First-principles data

Crystal  Space group  Case  Functional  Result
tetragonal Ga4N2AsSb  P-4m2, tetragonal  -  MS-B86bl  formation energy 0.10 eV per atom
Fe2CrCSn  P4/mmm  +2% biaxial strain in the (001) plane  PBEsol  strain normal to the (001) plane -0.855 %